Crystal; Symmetry; Method; Result
Ti₆W₃Ni₂Pd intermetallic; Immm, no. 71; HSE06; calculated bandgap 0.00 eV
rubidium bismuth fluoride (Rb₃BiF₆); R3, no. 146; GGA-PBEsol; CBM effective mass 1.56 m₀